## gaseous bis(1-dimethylamino-2-methyl-2-propoxo)nickel (Ni(dmamp)2), Ni atom (bonded to 2 O and 2 N), single molecule in vacuum
RPBE ΔSCF on r²SCAN+rVV10 geometries results
remark: its lab check passed, but lacked some of these elements; functionals disagree widely; less sure for a transition metal in a compound
Ni 2p3/2 CLS relative to Ni coordinated to 4 C in an isolated Ni(CO)₄ molecule: -3.07 eV

## [Zr(H₃SiO₄)(OH)(H₂O)₆]2+ in water, dodecahedral, singlet, ligand bound by 1 O, protonated at O ×3; ligand, in any protonation state: silicate
ωB97M-V/SMD//B3LYP-D4 with no outer waters results
intrinsic atomic orbital partial charge on zirconium: 1.77 e
H₃SiO₄ ligand group charge from intrinsic atomic orbital analysis: -0.43 e
mean IAO fragment charge per aquo ligand: 0.18 e
hydroxide ligand IAO charge: -0.43 e
maximum hydrogen IAO charge: 0.442 e

## amorphous InGaZnO_x (In/Ga/Zn molar ratio 4/1/1), O atom (of a hydroxyl; neighbours In at 2.07 Å (which has 6 O), In at 2.21 Å (4 O), In at 2.54 Å (7 O); H at 0.973 Å; 0.97 Å from the defect) at interstitial H (charge -1; as a hydroxyl; nearest metals In at 2.4 Å, In at 2.5 Å, In at 2.8 Å, In at 2.9 Å and In at 2.9 Å)
r²SCAN ΔSCF results
remark: a learned potential made the glass; it may ionize in a larger cell; metals trap two of the electrons, and in HSE06 such forms are almost never as stable as charge +1; includes a lasting rearrangement of the glass; without the cell's charged background, about 0.2 eV higher per unit of positive charge
ΔBE(O 1s) relative to the O mean in the defect-free film: 1.58 eV

## amorphous InGaO_x (In/Ga = 1/1), In atom (with a share of the trapped electrons; neighbours O at 2.13, 2.14, 2.16, 2.31 and 2.61 Å; nearest metal In at 2.96 Å; 3.09 Å from the defect) at interstitial H (charge -1; as a hydroxyl; nearest metals In at 2.4 Å, In at 2.5 Å, Ga at 2.8 Å, In at 2.9 Å and In at 3.0 Å)
HSE06 on r²SCAN geometries results
remark: such values missed their lab check, which had only other elements; a learned potential made the glass; it may ionize in a larger cell; metals trap two of the electrons, and in HSE06 such forms are almost never as stable as charge +1; includes a lasting rearrangement of the glass
¹¹⁵In quadrupolar coupling constant C_Q: 256 MHz
electric-field-gradient (EFG) asymmetry η: 0.44

## interstitial H in amorphous InGaZnO4 of low density (4.75 g/cm³)
DFT (r2SCAN) results
remark: a learned potential made the glass; the activation energy is too high, to judge by measurements
standard deviation over samples of the long-range migration barrier from the deepest site, charge +1: 0.18 eV

## quartz (SiO₂) (P3₂21), Mg substituting for Si adjacent to N substituting for O (Mg_Si–N_O), +2 charge state, S = 1/2, symmetry close to C1
DD-PBE0 on HSE06 geometries results
spin population summed over all Mg atoms: 0.00 electrons
spin population summed over all N atoms: 0.80 electrons
spin population summed over all O atoms: 0.17 electrons
spin population summed over all Si atoms: 0.03 electrons

## H atom transfer from adsorbed HCO to the Al-terminated Al₃Ti(110) surface, leaving CO*
rev-vdW-DF2 results
remark: not checked against measurements
reaction energy with each species adsorbed separately: -0.03 eV

## aqueous cleavage of the Si-Si bond of SiH-Si at a corner of a ten-atom cage cut from silicon and capped with H, as on a (111) face (a cluster model of silicon) by HF, 3 additional explicit waters, etchant concentration 1 mol/L, direct mechanism with no adduct formation, alternative to the lowest-energy path located
LC-ωPBE-D3(BJ)/SMD//B3LYP-D4 results
remark: this method missed its lab check
Gibbs free energy of activation ΔG‡ at 25 °C for the greatest climb from the reactants or any previously reached minimum: 148.9 kJ mol⁻¹

## stack of α-In2Se3-type In2S3 (fourfold side up), α-In2Se3-type In2S3 (fourfold side up) and α-In2Se3-type In2S3 (fourfold side down) (bottom to top) in AcBbA BaCcB CaAbC stacking, bottom-up stacking notation, uppercase anions
HSE06-D3(BJ) on r²SCAN+rVV10 geometries results
remark: not checked against measurements; rough, as the gap is nearly or fully closed
potential step (top vacuum minus bottom vacuum): 1774.6 mV
vertical 2D polarization (up is positive): 15.713 pC/m

## m-Hf₀.₅Zr₀.₅O₂ (011) slab in vacuum (P21/c, 8 cation layers), Hf and Zr ordered on alternate planes, bare slab with its in-plane cell relaxed, areas taken before relaxation
one-shot HSE06 on r²SCAN+rVV10 orbitals and geometries results
remark: not checked against measurements; the k-mesh can miss a band edge
ionization energy averaged over both surfaces: 7.16 eV
mean of the top- and bottom-surface EAs: 1.69 eV
theoretical energy band gap (counting any surface states): 5.47 eV

## Zr-doped Pca21 HfO₂, 25% of cation sites, with (100)-layered dopants occupying adjacent cation planes in sequence, unstressed, Hf₂₄Zr₈O₆₄ simulation cell, polarization switching of 32 f.u. along the lowest unconstrained path identified
DFT-PBEsol results
remark: not checked against measurements
switching barrier E_b: 56.8 meV per formula unit

## the reaction SiCl4* → SiCl3* + Cl* on Si-terminated tetragonal MoSi2(112) precovered with 3.2 CH per nm², 1.24 nm² cell
rev-vdW-DF2 results
remark: the saddle is mainly another motion than the bond's breaking
d_TS(Si-Cl), breaking bond: 2.08 angstrom
abs(ν_imag) at the TS, rigid slab: 84 1/cm
transition-state net Bader charge of the adsorbate: -0.28 e
ZPE correction to E_a,fwd: -0.02 eV